Calculated properties

alpha-magnesium orthosilicate, 300 K
functional: r²SCAN
median velocity of phonons carrying heat along the best-conducting direction: 3.9 km s⁻¹
κ-weighted median phonon lifetime for transport along the most conductive direction: 5.4 ps

Ba1 Mo2 O16 P4 [P2_1/c]
functional: r2SCAN+U
Ba RMS displacement per axis at 298 K: 0.141 Å
Mo RMS displacement per axis at 298 K: 0.073 Å
P RMS displacement per axis at 298 K: 0.077 Å
O RMS displacement per axis at 298 K: 0.111 Å

GeO [Pca21]
functional: HSE
electronic dielectric constant: 4.97
real part of the refractive index: 2.23
optical anisotropy Δn: 0.027
below-gap reflectance: 0.145
clamped-ion polarisability: 4.29 Å³ per formula unit
measured: GeO (amorphous): refractive index 1.78

SmBr3 [Cmcm]
functional: r2SCAN+rVV10 and r2SCAN
Raman shift Δν̃ of the most intense peak: 159 cm-1
Raman peak area percent (strongest line): 38
absolute Raman scattering efficiency of the strongest line: 160 ×10⁻⁹ per cm per sr
summed Raman efficiency ΣS_i (all peaks): 410 ×10⁻⁹ per cm per sr
average ion-clamped dielectric constant: 4.19

HgSb2 [P-3m1]
functional: r²SCAN
a-axis plasma energy: 4.8 eV
c-axis plasma frequency: 5.6 eV

K2 Pd1 S2 [Immm], negative charge carriers (e⁻)
functional: r2SCAN + spin-orbit coupling
remark: The undoped crystal's own electrons and holes change the coefficient by 10 μV/K or more up to 10¹⁸ per cm³ at 900 K, and the second set's often at heavier doping and lower temperature too. Those values hang on the gap, and on giving electrons and holes the same relaxation time. r2SCAN usually makes a gap too narrow. HSE06 gives these bands a gap of 2.24 eV
S at carrier concentration 1e+18 cm⁻³ and T = 300 K: -638 μV/K
S at carrier concentration 1e+19 cm⁻³ and T = 300 K: -439 μV/K
S at carrier concentration 1e+20 cm⁻³ and T = 300 K: -243 μV/K
S at carrier concentration 1e+21 cm⁻³ and T = 300 K: -66 μV/K

calcium metavanadate (CaV2O6) [C2/c]
functional: r²SCAN
average frequency weighted by the Ca partial VDOS: 214 cm-1
average frequency weighted by the V partial VDOS: 405 cm-1
average frequency weighted by the O partial VDOS: 426 cm-1

H7 N2 O5 P1 V1 [P2_1]
functional: r2SCAN+U+rVV10
F_vib(50 K): 196 meV/atom
F_vib(100 K): 195 meV/atom
F_vib(200 K): 190 meV/atom
F_vib(298 K): 180 meV/atom
F_vib(600 K): 126 meV/atom
F_vib(1000 K): 16 meV/atom

Al2 Sr1 Te4 [P4/nbm]
functional: r2SCAN and r2SCAN+rVV10
highest infrared-active longitudinal optical mode frequency: 370 cm-1

aluminium selenide (Al2Se3) [Cc]
functional: r2SCAN+rVV10 and r2SCAN
remark: signs depend on the cell's orientation
piezoelectric tensor component e11: -0.19 C/m²
piezoelectric tensor component e12: 0.12 C/m²
piezoelectric tensor component e13: 0.03 C/m²
piezoelectric tensor component e15: -0.10 C/m²
piezoelectric tensor component e24: 0.00 C/m²
piezoelectric tensor component e26: 0.08 C/m²

TmAgSn [P63mc], holes
functional: HSE
S at carrier concentration 1e+18 cm⁻³ and T = 600 K: -21 μV/K
S at carrier concentration 1e+19 cm⁻³ and T = 600 K: -21 μV/K
S at carrier concentration 1e+20 cm⁻³ and T = 600 K: -21 μV/K
S at carrier concentration 1e+21 cm⁻³ and T = 600 K: 8 μV/K

C14H6AgN7O3 [Cm], p-type carriers
functional: HSE06 + spin-orbit coupling
S at carrier concentration 1e+18 cm⁻³ and T = 600 K: 710 μV/K
S at carrier concentration 1e+19 cm⁻³ and T = 600 K: 512 μV/K
S at carrier concentration 1e+20 cm⁻³ and T = 600 K: 312 μV/K
S at carrier concentration 1e+21 cm⁻³ and T = 600 K: 94 μV/K

As3 In1 O9 [Cc], negative charge carriers (e⁻)
functional: HSE06 + spin-orbit coupling
maximum PF/τ at 300 K: 2.8 ×10¹⁰ W/(m K² s)
maximum PF/τ at 600 K: 7.8 ×10¹⁰ W/(m K² s)
maximum PF/τ at 900 K: 14 ×10¹⁰ W/(m K² s)

As4 Cd1 In2 Si1 [I-42m]
functional: r2SCAN+rVV10
mean onsite force constant of the cadmium atoms: 88 N/m
mean onsite force constant of the indium atoms: 134 N/m
mean onsite force constant of the silicon atoms: 201 N/m
mean onsite force constant of the arsenic atoms: 162 N/m

Ca1 P2 Zn2 [P-3m1]
functional: r²SCAN
Raman shift Δν̃ of the most intense peak: 92 cm-1
Raman peak area percent (strongest line): 64
absolute Raman scattering efficiency of the strongest line: 1700 ×10⁻⁹ per cm per sr
summed Raman efficiency ΣS_i (all peaks): 2600 ×10⁻⁹ per cm per sr
average ion-clamped dielectric constant: 9.64

B5 Ca1 F3 O7 [Cmc2_1]
functional: r²SCAN
conduction-band Fröhlich electron–phonon coupling constant: 2.70
electron polaron binding energy: 222 meV
electron-polaron mass m_pol: 1.1 m0
Fröhlich electron-phonon coupling parameter for holes: 6.49
mean polar LO phonon energy: 79 meV

Bi5 Cu1 S8 [C2], negative charge carriers (e⁻)
functional: r2SCAN + spin-orbit coupling
remark: The undoped crystal's own electrons and holes change the coefficient by 10 μV/K or more up to 10¹⁹ per cm³ at 300 K, up to 10²⁰ at 600 K and up to 10²⁰ at 900 K, and the second set's often at heavier doping and lower temperature too. Those values hang on the overlap, and on giving electrons and holes the same relaxation time. r2SCAN can close a real gap. HSE06 gives these bands a gap of 0.32 eV
S at carrier concentration 1e+18 cm⁻³ and T = 900 K: -23 μV/K
S at carrier concentration 1e+19 cm⁻³ and T = 900 K: -28 μV/K
S at carrier concentration 1e+20 cm⁻³ and T = 900 K: -60 μV/K

2H-copper scandium oxide [P6_3/mmc]
functional: r²SCAN
a-axis thermal pressure coefficient at 300 K: 1.7 MPa/K
∂P_b/∂T at constant strain at 300 K: 1.7 MPa/K
temperature derivative of thermal pressure in the c direction at 300 K: 1.0 MPa/K

ZrRh3B [Pm-3m], electrons
functional: HSE06 + spin-orbit coupling
S at carrier concentration 1e+18 cm⁻³ and T = 900 K: -1 μV/K
S at carrier concentration 1e+19 cm⁻³ and T = 900 K: -4 μV/K
S at carrier concentration 1e+20 cm⁻³ and T = 900 K: -31 μV/K
S at carrier concentration 1e+21 cm⁻³ and T = 900 K: -55 μV/K

Ca3 O4 Zn1 [P4/mmm], p-type carriers
functional: r2SCAN + spin-orbit coupling
S at carrier concentration 1e+18 cm⁻³ and T = 900 K: 840 μV/K
S at carrier concentration 1e+19 cm⁻³ and T = 900 K: 642 μV/K
S at carrier concentration 1e+20 cm⁻³ and T = 900 K: 444 μV/K
S at carrier concentration 1e+21 cm⁻³ and T = 900 K: 246 μV/K

As2 La1 O2 Y1 Zn2 [P4mm], negative charge carriers (e⁻)
functional: r2SCAN + spin-orbit coupling
maximum PF/τ at 300 K: 7.4 ×10¹⁰ W/(m K² s)
maximum PF/τ at 600 K: 25 ×10¹⁰ W/(m K² s)
maximum PF/τ at 900 K: 47 ×10¹⁰ W/(m K² s)

Ag1 Ge1 La1 Te3 [P2_1/m], 300 K
functional: r2SCAN+rVV10
50% thermal conductivity accumulation frequency at 100 nm grain size: 36 cm-1
90% thermal conductivity accumulation frequency at 100 nm grain size: 100 cm-1

B1 Co1 F5 [C2/c]
functional: r2SCAN+U
F_vib(50 K): 75 meV/atom
F_vib(100 K): 73 meV/atom
F_vib(200 K): 61 meV/atom
F_vib(298 K): 41 meV/atom
F_vib(600 K): -52 meV/atom
F_vib(1000 K): -229 meV/atom

Au1 Cd1 Sb1 [F-43m]
functional: HSE06 + spin-orbit coupling
Seebeck coefficient S (undoped, DOS scattering, 300 K): 4 μV/K
Seebeck coefficient S (undoped, DOS scattering, 600 K): 6 μV/K
Seebeck coefficient S (undoped, DOS scattering, 900 K): 5 μV/K